[HSE06] 4H-SiC in No. 186, S_Si defect, ground-state structure at each charge state q (remark: not checked against measurements): lowest principal value of the elastic dipole (positive if it expands the crystal) (charge 0) = -2.4 eV, middle principal value of the elastic dipole (positive if it expands the crystal) (charge 0) = 1.1 eV, highest principal value of the elastic dipole (positive if it expands the crystal) (charge 0) = 17.3 eV